Calculated properties

formula & symmetry & case & theory & calculated direct band gap [eV] & lab value \\
\hline
InAlN2 & P3m1 & +2% biaxial strain in the (0001) plane, other dimensions held & HSEsol & 1.830 & Al0.5In0.5N (alloy, wurtzite, P63mc): optical gap 2.56 eV (film, sputtered on sapphire, degenerate n-type 10^20-10^21 cm-3, Burstein-Moss shifted) \\